Simulation summary

At the DFT-r2SCAN level, Hf4WMn5 [P4/mmm] shows a magnetic moment per atom of 0.25 Bohr magnetons per atom.
At the DFT-PBEsol level, the Ru-Co-Ni compound Ru3Co3Ni [#107] shows a mean density of states in a window of roughly ±0.2 eV centred on E_F of 1.346 states/eV per atom, a spin polarisation in the vicinity of the Fermi level of -18.44 % and a maximum local spin moment of 1.188 μB.
According to DFT-r2SCAN, manganese selenide (Mn3Se4) [#227] has a C44 of 26.70 GPa, a maximum local spin moment of 4.272 μB and a Poisson's ratio (Voigt–Reuss–Hill average) of 0.401.
According to DFT-r2SCAN, magnesium cobalt nickel oxide (Mg5CoNi2O8) [#123] (remark: not the ground state) has a crystallographic density D_x of 4.758 g cm⁻³, a ⟨d_NN⟩ of 2.085 Å, a lattice parameter a of 4.192 Å, a unit cell dimension c of 8.457 Å and an average distance from the Co site to its 6 nearest neighbors of 2.118 Å.
According to r2SCAN+D3(BJ), C10H16N4O4 [#14] (under an applied pressure of 1 GPa) has a distance from N to its farthest first-shell neighbor of 1.154 Å and a relative volume change of -4.560 %.
At the PET-OMAD-S (machine-learned potential) level, Ba4AlInSn2Sb2 [#6] shows a wavenumber of the lowest-lying optical phonon at the Brillouin zone centre (negative if imaginary) of 43.75 cm^-1.
At the SG4 level, Cr3FeCo4 [Pmm2] (remark: doubtful: it includes the strain energy of another functional's geometry) shows an energy relative to the ordered Fmm2 structure of 0.097 meV per atom.
At the DFT-HSE06 level, AlSb2Se [P-1] shows a theoretical electronic band gap of 0.00 eV.
At the DFT-PBEsol level, zinc lead telluride (Zn2PbTe4) [#121] shows an E_form of -0.20 eV per atom.
At the mBEEF level, titanium aluminum oxide (TiAlO3) [#148] (+1.5% equibiaxial strain in (0001), other strain components zero) shows a mean density of states in a window of roughly ±0.2 eV centred on E_F of 0.406 states/eV per atom, a spin polarisation in the vicinity of the Fermi level of 100 % and a maximum local spin moment of 0.925 μB.
According to r2SCAN+rVV10, titanium zirconium platinum sulfide (TiZrPtS6) [#156] (under an applied pressure of 2 GPa) has a theoretical minimum vertical band gap of 0.302 eV.
At the DFT (LDA) level, Ruddlesden-Popper barium orthostannate (+2% strain along the [110] axis, no transverse cell relaxation) shows a theoretical minimum vertical band gap of 2.780 eV.